DFT results

cubic AlH6NaSr [No. 216], +1.5% [001]/[110] shear strain; PBEsol (remark: without LO-TO splitting); highest phonon wavenumber at q = 0 (without LO–TO splitting): 1508 cm^-1
orthorhombic MoSi6Zr2 [No. 21]; PBEsol (remark: without LO-TO splitting); highest phonon wavenumber at q = 0 (without LO–TO splitting): 400 cm^-1
orthorhombic YSF (yttrium fluorosulfide) [No. 62]; PBEsol (remark: without LO-TO splitting); highest phonon wavenumber at q = 0 (without LO–TO splitting): 352 cm^-1
tetragonal TiVW6 [No. 123]; PBEsol (remark: without LO-TO splitting); highest phonon wavenumber at q = 0 (without LO–TO splitting): 314 cm^-1
tetragonal FH3Tl4 [No. 139], at the lattice parameters of K4H3F; SevenNet-0 (machine-learned potential) (remark: without LO-TO splitting); highest phonon wavenumber at q = 0 (without LO–TO splitting): 210 cm^-1
monoclinic ILaN2Th [No. 11]; HSE06 (remark: without LO-TO splitting); highest phonon wavenumber at q = 0 (without LO–TO splitting): 616 cm^-1
BaPdNiGa [R3m]; MACE-MPA-0 (machine-learned potential) (remark: without LO-TO splitting); highest phonon wavenumber at q = 0 (without LO–TO splitting): 184 cm^-1
cubic AuCaLaPd [No. 216]; HSE06 (remark: without LO-TO splitting); highest phonon wavenumber at q = 0 (without LO–TO splitting): 177 cm^-1
tetradymite (Bi2STe2), +3.38% [1-100]/[0001] shear strain; r2SCAN+rVV10 (remark: without LO-TO splitting); highest phonon wavenumber at q = 0 (without LO–TO splitting): 204 cm^-1
tetragonal AlGa3In2P6 [No. 115]; PBEsol (remark: without LO-TO splitting); highest phonon wavenumber at q = 0 (without LO–TO splitting): 438 cm^-1
orthorhombic N4ScTi3 [No. 65]; PET-OMat-S (machine-learned potential) (remark: without LO-TO splitting); highest phonon wavenumber at q = 0 (without LO–TO splitting): 640 cm^-1
Zn2Si [Fm-3m]; LDA (remark: without LO-TO splitting); highest phonon wavenumber at q = 0 (without LO–TO splitting): 257 cm^-1
tetragonal SeTa2 [No. 129], -0.8% uniaxial deformation along [110]; HSE06+D3(BJ) (remark: without LO-TO splitting); highest phonon wavenumber at q = 0 (without LO–TO splitting): 234 cm^-1
monoclinic GeHfN2O [No. 8]; r²SCAN (remark: without LO-TO splitting); highest phonon wavenumber at q = 0 (without LO–TO splitting): 921 cm^-1
orthorhombic AlAs2Bi3In4 [No. 44]; PET-OMAD-S (machine-learned potential) (remark: without LO-TO splitting); highest phonon wavenumber at q = 0 (without LO–TO splitting): 290 cm^-1
Hf3TiO8 [C2/m]; PET-OMat-S (machine-learned potential) (remark: without LO-TO splitting); highest phonon wavenumber at q = 0 (without LO–TO splitting): 777 cm^-1